Calculated properties

Task: estimate the DD-PBE0 on HSE06 geometries result for interstitial C in zinc-blende SiGe (F-43m) (an ordered alloy, charge +1, spin 1/2, about C2v symmetry, nucleus: Ge with 4 Si at 2.38 to 2.40 Å, 3.33 Å from the atom with the most spin, mean of 4 alike) (remark: sensitive to the k-mesh).
Answer: integrated spin magnetization in the atom's Voronoi volume 0.035 electrons

Task: estimate the DD-PBE0 on HSE06 geometries result for Sc on Si's site in α-quartz SiO2 (P3221) (charge 0, spin 1/2, about C1 symmetry, nucleus: Si with 4 O at 1.59 to 1.63 Å, 4.18 Å from the atom with the most spin) (remark: HSE06, which gave the structure, may spread the hole too far).
Answer: integrated spin magnetization in the atom's Voronoi volume 0.000 electrons

Task: estimate the DD-PBE0 on HSE06 geometries result for B on Si's site next to a vacancy of C in 4H-SiC (P63mc) (4H polytype, charge 0, spin 1/2, on the hexagonal site of C and the quasi-cubic site of Si, about Cs symmetry, nucleus: Si with 4 C at 1.88 Å, 3.04 Å from the atom with the most spin, mean of 2 alike).
Answer: integrated spin magnetization in the atom's Voronoi volume 0.018 electrons

Task: estimate the HSE result for the (Hᵢ + N_O) complex in monoclinic hafnia (charge -1, spin 1/2, on the O site with 3 Hf at a mean 2.08 Å, about C1 symmetry, nucleus: Hf with 7 O at 2.08 to 2.25 Å, 3.26 Å from the atom with the most spin) (remark: this charge is never the stable one).
Answer: integrated spin magnetization in the atom's Voronoi volume 0.168 electrons, PAW-sphere s spin population of the atom 0.001 electrons, p contribution to the site's PAW-sphere spin magnetisation 0.002 electrons and integrated d spin density inside the atomic PAW sphere 0.143 electrons

Task: estimate the DD-PBE0 on HSE06 geometries result for In on Si's site next to a vacancy of Si in diamond cubic Si (Fd-3m) (charge -1, spin 1, about D3d symmetry, nucleus: In with 6 Si at 2.83 to 2.85 Å, part of the defect, 2.83 Å from the atom with the most spin).
Answer: integrated spin magnetization in the atom's Voronoi volume 0.003 electrons

Q: What does r²SCAN on HSE06 geometries give for Ti_Hf in ordered Hf₀.₅Zr₀.₅O₂ (Pc, #7) (polar orthorhombic phase, Hf and Zr in alternate (001) planes, charge -1, spin 1/2, about C1 symmetry, nucleus: Zr with 7 O at 2.05 to 2.25 Å, 3.42 Å from the atom with the most spin)?
A: The integrated spin magnetization in the atom's Voronoi volume is 0.004 electrons.

Task: estimate the r²SCAN on HSE06 geometries result for Cr_Si in β-silicon nitride (charge 0, spin 1, about Cs symmetry, nucleus: Si with 4 N at 1.73 Å, 3.04 Å from the atom with the most spin).
Answer: integrated spin magnetization in the atom's Voronoi volume 0.005 electrons

Q: What does HSE give for the (V_In + F_O) complex in bixbyite indium(III) oxide (Ia-3, #206) (charge -1, spin 1/2, on the In site with 6 O at a mean 2.19 Å, about C1 symmetry, nucleus: In with 6 O at 2.05 to 2.28 Å, 2.28 Å from the atom with the most spin) (remark: this charge is never the stable one)?
A: The integrated spin magnetization in the atom's Voronoi volume is -0.005 electrons, the PAW-sphere s spin population of the atom is -0.002 electrons and the p contribution to the site's PAW-sphere spin magnetisation is -0.005 electrons.